{"formula": "La2AlGe2", "sg": "C2/m", "xc": "r²SCAN", "mean interband ε2 from 800 to 2500 nm": 27}
{"formula": "ordered Ba0.75Sr0.05Ca0.2", "sg": "P4/mmm, #123", "xc": "r²SCAN", "mean Bader charge (Ba) [e]": 0.29, "mean Bader charge (Sr) [e]": -0.53, "mean Bader charge (Ca) [e]": -0.96}
{"formula": "Na2UZr2S6", "sg": "C2/m, #12", "xc": "r²SCAN", "formation energy [eV per atom]": -1.77}
{"formula": "AlPTe4", "sg": "P-42c, #112", "xc": "r2SCAN+rVV10", "energy above hull [meV/atom]": 109, "cohesive energy [eV/atom]": 3.02, "density [g/cm³]": 4.53, "formation energy with spin-orbit coupling [eV/atom]": -0.129}
{"formula": "RbVO2(HPO4)", "sg": "Pbca, #61", "xc": "r²SCAN", "nearest neighbours (H–O) [Å]": 1.01, "nearest neighbours (P–O) [Å]": 1.50, "nearest neighbours (V–O) [Å]": 1.59, "nearest neighbours (Rb–O) [Å]": 2.93}
{"formula": "Ca2Pt3AgAl4", "sg": "P-4m2, #115", "xc": "r²SCAN", "width of hyperbolic range [eV]": 0.00, "mean interband ε2 from 800 to 2500 nm": 49}
{"formula": "K3CrO3F3", "sg": "R3, #146", "xc": "r²SCAN", "electron mass (in the ab plane) [m_e]": 6.2, "electron mass (along c) [m_e]": 5.4}
{"formula": "RbNa2Te2", "sg": "P21/m, #11", "xc": "r2SCAN+rVV10", "states at Fermi level with spin-orbit coupling [per eV per atom]": 0.05}